Computed values

Formula & Symmetry & Case & Method & Result \\
\hline
Rb2TiF6 & P-3m1 & - & r2SCAN+U+rVV10 & computed minimum vertical gap between the valence and conduction bands 5.64 eV \\
indium aluminum iodide (In2AlI5) & C2/m, monoclinic & (001)-oriented surface & r2SCAN & E_surf 0.09 J/m^2 \\
CrSr2GeO6 & Fm-3m, cubic & - & r2SCAN+U & E_form -2.57 eV/atom \\
CaMgS2 & Pmma & - & r2SCAN & computed minimum vertical gap between the valence and conduction bands 3.25 eV \\
HfTa2Hg & P4/nmm & - & r2SCAN & V/N 19.7 Å^3/atom \\
calcium beryllium nitride (CaBe5N4) & I-4, tetragonal & - & DD-r2SCANH & DD-r2SCANH minimum direct gap minus fundamental gap 0.64 eV \\
mercury cadmium telluride (HgCd3Te4) & Amm2, orthorhombic & - & r2SCAN+rVV10 & E_form -0.37 eV/atom \\
tantalum tungsten boride (TaWB2) & Amm2, orthorhombic & - & r2SCAN & rigidity modulus 216 GPa; elastic modulus 532 GPa \\
Ti-Ga compound Ti3Ga & I4/mmm, tetragonal & - & r2SCAN & largest local moment 0.57 Bohr magnetons; magnetisation μ0M 0.00 T; unsigned degree of spin polarisation at EF 0.00 % \\
AlZnPSe & R3m, rhombohedral & - & r2SCAN+rVV10 & E_form -0.76 eV/atom \\
ZrCu3Gd11SrO24 & P1, triclinic & - & HSE06 & E_form -2.90 eV/atom \\
calcium tin selenide (CaSnSe2) & I4_1/amd, tetragonal & - & r2SCAN+rVV10 & E_form -1.37 eV/atom \\
RhAl16Cu7Ag8S32 & P-42m, tetragonal & - & r2SCANh & V/N 19.8 Å^3/atom \\
silver copper tantalum selenide (AgCu2TaSe4) & P-42m, tetragonal & - & r2SCAN & magnetic moment 0.00 μ_B/atom \\
HfBaGe3O9 & P-6c2, hexagonal & point defect H_i & the study of a defect in DD-RSH-CAM (with r2SCAN's lattice and size correction) & donor ionisation energy EC − ED calculated with DD-RSH-CAM 2.00 eV; DD-RSH-CAM acceptor transition level of the defect relative to the valence band maximum 6.01 eV; distance of the deepest charge transition level from the closer band edge, calculated with DD-RSH-CAM 2.00 eV; ΔE_form(H_i, q = +1, EF = E_VBM) from DD-RSH-CAM with a H2(g) reservoir -4.06 eV \\
Pt-Zn-Al compound Pt2ZnAl & P2_1, monoclinic & (100)-oriented surface & r2SCAN & ΔE_ads of undissociated CO2 at the r²SCAN level -0.16 eV \\